Calculated properties

crystal  symmetry  case  theory  remark  result
monoclinic (P21/c) ZrO2 with Gd on 6.25% of the cation sites, Ti on 3.12% of the cation sites and compensating vacancies on 1.56% of the O sites  -  stress-free, one quasi-random Zr29Gd2TiO63 cell  PBEsol  not checked against measurements  average ion-clamped dielectric constant ε∞ 5.26
Os2B3  #194  r2SCAN-optimized geometry  r2SCAN + SOC + Boltzmann transport with a constant mean free path  the same calculation in r2SCAN missed its lab check  apparent carrier concentration from the magnitude of the mean Hall coefficient at 295 K 1.80 ×10²² cm⁻³; Hall mobility μH at 295 K per nanometer of mean free path 2.15 cm²/(V s)
Mn-decorated Σ5 (310)[001] symmetric tilt GB in face-centred cubic Cu  -  Cu-site substitution, solute areal density 2.47 nm⁻²  LDA + Landauer transport  the same calculation in r2SCAN missed its lab check on pure metals' clean boundaries; the functionals differ widely on the added resistance; what a magnetic solute adds depends strongly on the functional; may not be converged  specific resistance, ↑ spin channel only 0.315 fΩ m²; RA of the spin-down channel alone 0.594 fΩ m²
PH3(a) → PH2(a) + H(a) on RhAl(110)-Al/Rh  -  -  optB88-vdW//rev-vdW-DF2  the same calculation in rev-vdW-DF2 missed its lab check; the saddle is mainly another motion than the bond's breaking  Ea from the adsorbed reactant 0.19 eV; transition-state level on the energy profile, with the gas-phase reactant as zero -1.34 eV